First-principles data

According to HISS, trigonal ordered Sn0.0625Ge0.75Si0.1875 (P3m1, No. 156) (biaxially strained by -3% in the (0001) plane) has a mean atomic volume of 21 Å3/atom.
According to DD-r2SCANH, Al2PAs (P3m1) (+3% uniaxial strain along [0001], other dimensions held) has a theoretical energy band gap of 2.5 eV.
At the DFT-PBEsol level, tetragonal TiSiC2 (P-4m2, No. 115) (uniaxial strain ∥ [001]: +1%) shows a mean atomic volume of 12 Å3/atom.
At the DFT-PBEsol level, ScTiRu (P-62m) shows a mean atomic volume of 17 Å3/atom.
According to DFT-PBEsol, Mg2Cd3HgTe6 (P3m1) (remark: doubtful) has a phonon thermal conductivity perpendicular to the c-axis at 300 K of 2.662 W/m-K.
At the DFT-r2SCAN level, Pb3MgSe2Te2 (R3m) (-1% biaxial strain in the (10-10) plane) shows a lowest optical-branch frequency at the BZ center (negative for an imaginary mode) of 36.04 cm⁻¹.
At the SOGGA level, tetragonal NbMoCu6 (P4/mmm, No. 123) (in the unit cell of NbMoAl6) shows a net magnetic moment μ of 0.2 μ_B/atom.
At the PET-OMAD-S (machine-learned potential) level, ScAlO3 (R32) shows a second-order elastic constant C44 of 103.8 GPa, a Poisson's ratio from the Hill-averaged bulk and shear moduli of 0.284, a longitudinal sound velocity v_l (polycrystalline) of 9.324 km s⁻¹, an aggregate shear-wave velocity V_S of 5.123 km s⁻¹ and an elastic-constant Debye temperature T_D of 788.1 K. Measurements on ScAlO3 (perovskite, Pnma) find a longitudinal speed of sound of 10.08 km/s (isotropic aggregate value) and a transverse speed of sound of 5.72 km/s (isotropic aggregate value).